Simulation summary

Rb2AgAsS4 in P-1, #2; r2SCAN + spin-orbit coupling; intrinsic electron or hole concentration at 900 K: 2.3e+15 cm⁻³
orthorhombic SiP in Cmc21; r2SCAN + spin-orbit coupling; intrinsic electron or hole concentration at 600 K: 1.4e+14 cm⁻³
BaLaCuSe3 in Cmcm, #63; r2SCAN + spin-orbit coupling; intrinsic electron or hole concentration at 600 K: 1.1e+14 cm⁻³
AgZn2F5 in Cmcm, #63; r2SCAN + spin-orbit coupling; intrinsic electron or hole concentration at 900 K: 2.7e+15 cm⁻³